DFT-r2SCAN gives the point defect Te(Cl) (site 2 of 2) in Rb₄AuICl₂ [P2/m] (1/8 substitution) a net spin magnetic moment per cell of 1 Bohr magnetons and a maximum local spin moment of 0.767 Bohr magnetons.
DFT-HSE06 predicts that the neutral point defect V(Rb) in Rb₂GeAs₂ [Ibam] (periodic cell with 30 atoms) has a net spin magnetic moment per cell of 1 Bohr magnetons and a maximum local spin moment of 0.113 Bohr magnetons.
DFT-PBEsol gives the point defect Hf(In) in MgInAlTe₄ [I4̄] (1/5 substitution) a net spin magnetic moment per cell of 0.943 Bohr magnetons and a maximum local spin moment of 0.426 Bohr magnetons.
HLE16 gives the point defect In(Si) (site 1 of 2) in MgBeSi₂P₄ [I4̄] (1/10 substitution) a net spin magnetic moment per cell of 0.994 Bohr magnetons and a maximum local spin moment of 0.086 Bohr magnetons.
DFT-r2SCAN gives the neutral point defect V(N) (site 10 of 16) in Si₅Ge₇N₁₆ [P1] (periodic cell with 28 atoms) a net spin magnetic moment per cell of 1 Bohr magnetons and a maximum local spin moment of 0.252 Bohr magnetons.
DFT-PBEsol gives the neutral point defect V(Rb) in Cs₂RbGaF₆ [Fm3̄m] (periodic cell with 40 atoms) a net spin magnetic moment per cell of 1 Bohr magnetons and a maximum local spin moment of 0.077 Bohr magnetons.
DFT-PBEsol predicts that the point defect Ba(Rb) in RbCuO [I4/mmm] (1/12 substitution) (remark: doubtful) has a net spin magnetic moment per cell of 0.333 Bohr magnetons and a maximum local spin moment of 0.007 Bohr magnetons.
r2SCAN+D3(BJ) gives the point defect Cl(I) (site 3 of 3) in Ti₂BrI₅ [Amm2] (1/20 substitution) (remark: doubtful) a net spin magnetic moment per cell of 8 Bohr magnetons.
DFT-PBEsol gives the point defect Hf(V) in cubic ZrV₂O₇ [Pa3̄] (1/8 substitution) a net spin magnetic moment per cell of 1 Bohr magnetons and a maximum local spin moment of 0.080 Bohr magnetons.
DFT-PBEsol predicts that the point defect Sn(V) in scheelite ScVO₄ (1/10 substitution) has a net spin magnetic moment per cell of 0.974 Bohr magnetons and a maximum local spin moment of 0.070 Bohr magnetons.
DFT-r2SCAN predicts that the point defect Ca(Sc) in RbKSc₂S₄ [P6̄m2] (1/8 substitution) (remark: doubtful: the moment doesn't fit the electron count, so bands are partly filled on this k-mesh) has a net spin magnetic moment per cell of 0.511 Bohr magnetons and a maximum local spin moment of 0.056 Bohr magnetons.
DFT-r2SCAN predicts that the point defect S(I) in CaMn₂I₆ [P3̄1m] (1/18 substitution) has a net spin magnetic moment per cell of 29 Bohr magnetons and a maximum local spin moment of 4.635 Bohr magnetons.
DFT-PBEsol gives the point defect Zr(In) in tetragonal AgInS₂ (12.5% Zr-doped) (remark: doubtful) a net spin magnetic moment per cell of 0.186 Bohr magnetons and a maximum local spin moment of 0.067 Bohr magnetons.
optB88-vdW predicts that the neutral point defect Hᵢ in ZrNb₂MoS₈ [Imm2] (periodic cell with 24 atoms) (remark: doubtful: a missing or small moment may come from starting with too little spin, or none) has a net spin magnetic moment per cell of 0.024 Bohr magnetons and a maximum local spin moment of 0.006 Bohr magnetons.
DFT-r2SCAN gives Ga substituting for Ge in Li2BaGeO4 [I-42m] (25% Ga) a net spin magnetic moment per cell of 1 Bohr magnetons and a maximum local spin moment of 0.189 Bohr magnetons.
DFT-HSE06 predicts that Ge substituting for P in In3N2P [Cc] (1 in 6) (remark: doubtful) has a net spin magnetic moment per cell of 0.000 Bohr magnetons and a maximum local spin moment of 0.000 Bohr magnetons.
EV93 predicts that the point defect As(O) (next to 1 Si) in sillimanite (Al₂SiO₅) (1/20 substitution) has a net spin magnetic moment per cell of 0.998 Bohr magnetons and a maximum local spin moment of 0.366 Bohr magnetons.
DFT-r2SCAN gives the neutral point defect V(Se) (next to 2 Au, 2 Ba and 2 Gd) in BaGdAuSe₃ [Cmcm] (periodic cell with 36 atoms) a net spin magnetic moment per cell of 42 Bohr magnetons and a maximum local spin moment of 7.021 Bohr magnetons.
DFT-PBEsol gives the neutral point defect V(Ge) in ScGeNbO₆ [P4₂nm] (periodic cell with 36 atoms) (remark: doubtful: the cell isn't fully relaxed) a net spin magnetic moment per cell of 2.89 Bohr magnetons and a maximum local spin moment of 0.570 Bohr magnetons.
DFT-r2SCAN gives Cd substituting for Al in Mn2CoAl [F-43m] (1 in 8) (remark: doubtful: the run may have ended in a false, metastable or unconverged electronic or spin state) a net spin magnetic moment per cell of 63 Bohr magnetons and a maximum local spin moment of 3.665 Bohr magnetons.
rSCAN predicts that the point defect Al(Ni) (6-fold site) in ScNi₅ [P6/mmm] (10% Al-doped) (remark: doubtful) has a net spin magnetic moment per cell of 1.775 Bohr magnetons.
r2SCAN+D3(BJ) predicts that the point defect Hf(Hg) in stannite Cu₂HgSiTe₄ [I4̄2m] (1/5 substitution) (remark: doubtful) has a net spin magnetic moment per cell of 0.500 Bohr magnetons and a maximum local spin moment of 0.308 Bohr magnetons.
OFR2 gives the point defect Cl(N) in β-GaN (1/16 substitution) (remark: doubtful) a net spin magnetic moment per cell of 0.370 Bohr magnetons and a maximum local spin moment of 0.016 Bohr magnetons.
r2SCAN+D3(BJ)-ATM gives Pd substituting for Zn in zinc-blende ZnS [F-43m] (1 in 16) a net spin magnetic moment per cell of 2 Bohr magnetons and a maximum local spin moment of 0.866 Bohr magnetons.
vdW-DF predicts that the point defect P(O) (site 2 of 2) in MgSeO₃ [Pnma] (1/24 substitution) has a net spin magnetic moment per cell of 1 Bohr magnetons and a maximum local spin moment of 0.616 Bohr magnetons.
SOGGA gives the point defect Ti(Hg) in stannite Cu₂HgSnTe₄ (1/4 substitution) (remark: doubtful) a net spin magnetic moment per cell of 0.447 Bohr magnetons and a maximum local spin moment of 0.397 Bohr magnetons.
DFT (LDA) gives Au substituting for Cd (site 2 of 2) in Cd5HgSe6 [P31m] (1 in 15) (remark: doubtful) a net spin magnetic moment per cell of 0.002 Bohr magnetons and a maximum local spin moment of 0.000 Bohr magnetons.
BLYP gives the point defect Ru(Ge) in ilmenite-type MgGeO₃ [R3̄] (25% Ru-doped) a net spin magnetic moment per cell of 2 Bohr magnetons and a maximum local spin moment of 1.382 Bohr magnetons.
r2SCAN+rVV10 gives the neutral point defect V(S) in spinel Sc₂MnS₄ (periodic cell with 28 atoms) (remark: not the ground state; doubtful: the moment doesn't fit the electron count, so bands are partly filled on this k-mesh) a net spin magnetic moment per cell of 18.36 Bohr magnetons and a maximum local spin moment of 4.337 Bohr magnetons.
r2SCAN+D3(BJ) predicts that a vanadium-on-Ge substitution in GeO₂ [I4/m] (25% V-doped) has a net spin magnetic moment per cell of 1 Bohr magnetons and a maximum local spin moment of 0.887 Bohr magnetons.
optB86b-vdW predicts that the point defect Pt(Ir) in IrNi₂ [I4/mmm] (20% Pt-doped) (remark: doubtful) has a net spin magnetic moment per cell of 0.003 Bohr magnetons and a maximum local spin moment of 0.000 Bohr magnetons.
DFT-r2SCAN gives the point defect Sr(Ta) in Ba₄Ta₂O₉ [P6₃/m] (1/4 substitution) a net spin magnetic moment per cell of 3 Bohr magnetons and a maximum local spin moment of 0.951 Bohr magnetons.